Simulation summary

formula, system, method, remark, result
glassy InGaZnO4, "H atom (neighbours Ga at 1.59 Å (which has 3 O), Zn at 1.84 Å (4 O); nearest O at 2.50 and 2.75 Å) at an O vacancy holding one H (charge 0; as H on metal; the missing O was bonded to 1 In, 1 Ga and 1 Zn; nearest metals Ga at 1.8 Å, Zn at 2.1 Å, In at 2.5 Å, Zn at 2.7 Å and Zn at 3.2 Å)", LAK on r²SCAN geometries, a learned potential made the glass; it may ionize in a larger cell; this form is never the stable one in HSE06, net s spin on the atom (in its PAW sphere) 0.003 electrons
"amorphous multicomponent oxide with In, Ga and Zn cations in a mole ratio of 1:3:6", "In atom (neighbours O at 2.08, 2.14, 2.16, 2.18 and 2.19 Å; nearest metal Zn at 2.93 Å; 3.89 Å from the defect) at an O vacancy holding one H (charge 0; as H on metal; the missing O was bonded to 1 In and 2 Zn; nearest metals Zn at 1.8 Å, In at 2.2 Å, Zn at 2.5 Å, Zn at 2.8 Å and Zn at 3.0 Å)", HSE06 on r²SCAN geometries, a learned potential made the glass; it may ionize in a larger cell; this form is never the stable one in HSE06, net s spin on the atom (in its PAW sphere) 0.006 electrons; net p spin on the atom (in its PAW sphere) 0.003 electrons; net d spin on the atom (in its PAW sphere) 0.003 electrons